formula & system & method & remark & energy relative to 0.375 perovskite SrTiO3 + 0.625 perovskite BaTiO3 [meV per formula unit] \\
\hline
perovskite SrTiO$_{3}$ with 5 Sr replaced by Ba in a supercell of 8 formula units & one quasi-random structure, cell and atomic positions fully optimized & PBEsol & not checked against measurements & 13.4 \\